formula, symmetry, system, observed, theory, result
orthorhombic Sn2GeSi5, Amm2, -, -, HSE06, calculated lowest direct bandgap 0.850 eV
Sc2O3, P63mc, at 12 GPa, Sc2O3 (Ia-3) at ambient pressure: band gap 5.7 eV, PBEsol, calculated lowest direct bandgap 1.845 eV
Cu2SO3, P21/c, -1.6% biaxial strain in the (010) plane, -, HSE06, calculated lowest direct bandgap 3.313 eV; median optical excitation energy 8.345 eV
hexagonal PbTe, P63/mmc, -, "PbTe (rocksalt, Fm-3m): smallest direct gap 0.32 eV (300 K)", HSE06, calculated lowest direct bandgap 0.502 eV; median optical excitation energy 2.985 eV
K3Na2AuO2Te, P-4m2, "+2% biaxial strain in the (001) plane, other dimensions held", -, RS-DDH+SOC, calculated lowest direct bandgap 3.782 eV
tetragonal HfGeO4, I41/amd, -, -, r²SCAN, calculated lowest direct bandgap 5.058 eV
orthorhombic Al2BiSbO8, Immm, -, -, r²SCAN, calculated lowest direct bandgap 0.990 eV
monoclinic Ca2Pb4Se3S3, P2/m, -, -, PBEsol, calculated lowest direct bandgap 0.844 eV
trigonal CaRhO6Br, P312, -, -, PBEsol, calculated lowest direct bandgap 0.581 eV
rhombohedral CuGaTi2O6, R3, -, -, HSE06, calculated lowest direct bandgap 2.133 eV
orthorhombic C6H3I3, P212121, under 3 GPa pressure, -, HSE06+D3, calculated lowest direct bandgap 3.761 eV
cubic TlAt, Fm-3m, -, -, LDA, calculated lowest direct bandgap 1.525 eV
thiourea (CH4N2S) phase VI, Pnma, under 4 GPa pressure, -, r2SCAN+D3(BJ), calculated lowest direct bandgap 3.394 eV
tetragonal SiGe4C3, I-42m, biaxially strained by +1.5% in the (100) plane, -, LDA+SOC, calculated lowest direct bandgap 0.298 eV
rhombohedral C4Cl6, R-3m, under 4.5 GPa pressure, -, r2SCANh, calculated lowest direct bandgap 5.021 eV
Cs2CuAuCl2Br4, I4/mmm, -2% uniaxial strain along [100], -, HSE06, calculated lowest direct bandgap 1.300 eV; elastic strain energy 0.516 meV atom⁻¹; uniaxial stress σ (positive in tension) -0.239 GPa
cubic NaAg2AlF6, Fm-3m, under 3 GPa pressure, -, HSE06, calculated lowest direct bandgap 4.795 eV; hole effective mass (harmonic mean over directions) 3.310 m₀
HfZrO4, P21/c, -, -, LDA, calculated lowest direct bandgap 3.639 eV
C2N2O6S2, C2/c, at 3 GPa, -, HSE06+D3(BJ), calculated lowest direct bandgap 5.331 eV
rhombohedral SnAsS3, R-3, -, -, HSE06, calculated lowest direct bandgap 1.596 eV
MgCdZn4S6, P3m1, -, -, HLE17, calculated lowest direct bandgap 2.814 eV
RuGa2, Fddd, -0.5% biaxial strain in the (001) plane, -, GW (G0W0@r2SCAN), calculated lowest direct bandgap 1.499 eV
orthorhombic PbSnTe2, Amm2, -, -, HSE06, calculated lowest direct bandgap 1.076 eV
orthorhombic TeSeO4, Ima2, biaxially strained by -1.5% in the (100) plane, -, HSE06, calculated lowest direct bandgap 4.185 eV
FeSbO4, I41md, +1.2% biaxial strain in the (001) plane, -, HSE06, calculated lowest direct bandgap 3.025 eV; elastic strain energy 3.318 meV atom⁻¹; average in-plane stress (tensile positive) 3.952 GPa
KCNS, Pbcm, -, -, r2SCAN+rVV10, calculated lowest direct bandgap 4.393 eV
monoclinic BaSrGeAs2, P21, "(001)-plane biaxial strain: +1.5%, cell clamped out of plane", -, HSE06, calculated lowest direct bandgap 1.280 eV
tetragonal Ga5P2AsSb2, I-4m2, -, -, PBEsol, calculated lowest direct bandgap 0.258 eV
B20 CoSi, -, -, -, B3LYP, calculated lowest direct bandgap 0.535 eV
orthorhombic Zn3STe2, C222, -, -, PBEsol+D3(BJ), calculated lowest direct bandgap 0.305 eV
Li3PSe4, Pmn21, -, -, HSE06, calculated lowest direct bandgap 3.016 eV; hole effective mass (harmonic mean over directions) 1.089 m₀
Pb3Cd2S2Te3, Cm, -, -, HSE06, calculated lowest direct bandgap 1.426 eV